We ran PBEsol on Ba₂SrTi₃O₉ (space group Cmmm) (+1.6% strain along [100], no Poisson relaxation) and found that its hole mass (harmonic mean over directions) is 1.181 m_e, its energy relative to the unstrained cell is 2.946 meV/atom and its uniaxial stress, positive in tension is 5.179 GPa.
When Sn₃PO₄F₃ (space group R3) is calculated with PBE (remark: doubtful), the hole mass (harmonic mean over directions) is 3.654 m_e.
We ran PBEsol on Mg2Zn2S3Se (space group P3m1) and found that its hole mass (harmonic mean over directions) is 0.411 m_e, its shear modulus (Hill average) is 23.12 GPa, its Young's modulus (Hill average) is 61.86 GPa, its elastic constant C11 is 97.89 GPa and its elastic constant C12 is 51.03 GPa.
When Sn2ZrTiO6 (space group Pmm2) is calculated with optB88-vdW (remark: doubtful), the hole mass (harmonic mean over directions) is 0.557 m_e.
We ran PBEsol on InGaS₃ (space group C2/m) (biaxially strained by +1% in the (001) plane, cell otherwise fixed) (remark: doubtful) and found that its hole mass (harmonic mean over directions) is 1.004 m_e.
When Cs₂Pt₃S₂Se₂ (space group Fmm2) is calculated with RPBE, the hole mass (harmonic mean over directions) is 1.084 m_e.
When ordered Sn₀.₂Si₀.₈ (space group Cm) ((010) biaxial strain, ε = +0.5%) is calculated with GLLB-SC, the hole mass (harmonic mean over directions) is 0.204 m_e.
When GaS (space group P6₃mc) is calculated with LDA, the hole mass (harmonic mean over directions) is 0.347 m_e.